PBEsol gives ordered Cd<sub>0.5</sub>Zn<sub>0.5</sub>S (space group No. 156) (+2% strain along [0001], no Poisson relaxation) an average electron effective mass of 0.13 m0.
r2SCAN gives Ge<sub>2</sub>Sn<sub>5</sub>C<sub>5</sub> (space group No. 8) a density of states within about 0.4 eV of the Fermi energy of 0.211 states/eV per atom.
PBE+D3(BJ) predicts that NaAgO (space group P-43m) (remark: doubtful: it includes the strain energy of another functional's geometry) has a ΔH<sub>f</sub> of -0.59 eV/atom.
LDA predicts that YGaAlN<sub>3</sub> (space group No. 156) (at the lattice parameters of ScGaAlN<sub>3</sub>) has an average electron effective mass of 0.26 m0.
PBEsol+D3(BJ) predicts that lithium metagallate (LiGaO<sub>2</sub>) (space group No. 123) (+1.6% [001] uniaxial strain) has a harmonic mean of the directional hole effective masses of 1.162 m0, an energy difference ΔE with respect to the unstrained lattice of 3.276 meV per atom and a tension-positive uniaxial stress of 7.880 GPa.
SevenNet-l3i5 (machine-learned potential) predicts that AuIn<sub>8</sub>Sb (space group No. 21) has a mean atomic volume of 27.5 Å³ per atom.
rev-vdW-DF2 gives GeScSbTe<sub>4</sub> (space group No. 160) (under biaxial strain of +1.6% in the (0001) plane) (remark: doubtful) a density of states within about 0.2 eV of the Fermi energy of 0.056 states/eV per atom.
PBE predicts that Zn3SO2 (space group Cmc21) (+1.5% biaxial strain in the (001) plane, other dimensions held) has a harmonic mean of the directional hole effective masses of 0.413 m0, an energy difference ΔE with respect to the unstrained lattice of 4.490 meV per atom and an average in-plane normal stress (+ tensile, − compressive) of 3.359 GPa.
PBEsol predicts that NiAl<sub>2</sub> (space group No. 164) (remark: doubtful: differences from other cells or methods may come from unequal k-meshes, smearings or other settings) has a frequency of the lowest Γ-point optical mode (negative values denote imaginary frequencies) of 170.6 1/cm.
PET-MAD-S 1.6 (machine-learned potential) gives ordered Ta<sub>0.2</sub>Nb<sub>0.8</sub>P (space group No. 187) (under biaxial strain of +2% in the (0001) plane) a mean atomic volume of 16.3 Å³ per atom.
PBE+D4 gives ordered In<sub>0.5</sub>Ga<sub>0.5</sub>Te (space group No. 186) a mean atomic volume of 32.8 Å³ per atom.
PET-OMat-S (machine-learned potential) gives CsCl-type AuLi (space group No. 221) a mean atomic volume of 15.2 Å³ per atom.
r2SCAN predicts that NbO2 (space group I41/a) (-2.4% uniaxial strain along [001]) has a mean atomic volume of 11.6 Å³ per atom.
PBEsol gives ordered Sc<sub>0.5</sub>In<sub>0.25</sub>Al<sub>0.25</sub>N (space group No. 47) (under biaxial strain of -1.5% in the (001) plane) a computed lowest direct band-gap energy E<sub>dir</sub> of 0.702 eV.
r2SCAN predicts that PdAu<sub>3</sub> (space group No. 139) (-0.75% [001] uniaxial strain) has a density of states within about 0.2 eV of the Fermi energy of 0.295 states/eV per atom, an average Fermi velocity of 9.852 10⁵ m/s, an energy difference ΔE with respect to the unstrained lattice of 0.078 meV per atom and a tension-positive uniaxial stress of -0.257 GPa.
rev-vdW-DF2 predicts that BiMnS<sub>3</sub> (space group No. 12) (under biaxial strain of +2.25% in the (010) plane) has a d<sub>max</sub> from Bi to its first coordination shell of 2.800 angstrom and a strain perpendicular to the (010) plane of -1.724 %.
GFN1-xTB (tight binding) predicts that ordered W<sub>0.5</sub>Mo<sub>0.5</sub>S<sub>1.25</sub>Se<sub>0.75</sub> (space group No. 156) (under biaxial strain of -1.5% in the (0001) plane) (remark: doubtful: it relaxed to a cell whose proportions differ from the given one's by over 8%) has a computed bandgap energy of 0.23 eV.
r2SCAN predicts that Ti<sub>2</sub>ZrMoSi<sub>4</sub> (space group No. 6) (remark: doubtful: it includes the strain energy of another functional's geometry) has a ΔH<sub>f</sub> of -0.66 eV/atom.
CHGNet 0.3.0+D3(BJ) (machine-learned potential) gives MoSSe (space group P-6m2) (-2.4% uniaxial strain along [1-100]) an energy difference ΔE with respect to the unstrained lattice of 4.105 meV per atom and a tension-positive uniaxial stress of -2.945 GPa.
PET-OMat-S (machine-learned potential) predicts that RuCu<sub>2</sub>Al (space group No. 225) (at the lattice parameters of ZrCu<sub>2</sub>Al) has a frequency of the lowest Γ-point optical mode (negative values denote imaginary frequencies) of 105.1 1/cm.
MACE-MPA-0+D3(BJ) (machine-learned potential) gives Hf<sub>2</sub>ZrSnS<sub>8</sub> (space group No. 121) a ΔH<sub>f</sub> of -1.25 eV/atom.
PBE predicts that MnFePtNi<sub>5</sub> (space group No. 71) has a ΔH<sub>f</sub> of -0.15 eV/atom.
PBE gives CuPt-ordered InGaSb2 (space group R3m) a ΔH<sub>f</sub> of -0.12 eV/atom.
PBEsol gives Ti<sub>2</sub>TaCo<sub>6</sub>Al<sub>3</sub> (space group No. 25) (under biaxial strain of +1.5% in the (001) plane) a d<sub>max</sub> from Ta to its first coordination shell of 2.775 angstrom and a strain perpendicular to the (001) plane of -1.761 %.